DFT results

At the PBEsol level, a substitutional gold impurity at the palladium site (11-fold site) in Pd6GeSi2 (space group No. 157) (on 1 of 18 sublattice sites) shows a unit-cell edge length a of 6.579 Å, a unit-cell parameter c of 3.426 Å, an avg. dopant–NN distance (11 neighbors) of 2.782 Å and a change in average atomic volume of 0.579 %.